Computed values

inverse spinel In2MgO4 [Imma, No. 74], cadmium at the indium position (6-fold site), site fraction 1/8 | r2SCAN | lattice constant a 6.269 Å | lattice constant b 6.360 Å | lattice constant c 8.845 Å | mean distance from the doped site to its 6 nearest neighbours 2.226 Å | change in volume per atom 0.490 %
GeIn4S3 [Pmmn, No. 59], tin at the germanium position, site fraction 1/4 | PBEsol | density of states within about 0.4 eV of the Fermi level 0.231 states/eV per atom
BaTeS3 [Pnma], (001) surface, 5.5 Å film | HISS | computed smallest direct gap 3.529 eV
MoN2 [P-6m2, No. 187] | r2SCAN | lattice constant a 2.906 Å | lattice constant c 3.876 Å | density 7.262 g/cm³ | mean distance to the nearest neighbour 1.624 Å | shortest distance between two atoms 1.392 Å